monoclinic Sc3NiSi3 in No. 12 was studied in r2SCAN+rVV10, where its shear modulus of elasticity equals 79 GPa and its E equals 194 GPa.
delafossite silver aluminum oxide in No. 166 was studied in r2SCAN+rVV10, where its shear modulus of elasticity equals 63 GPa and its E equals 169 GPa.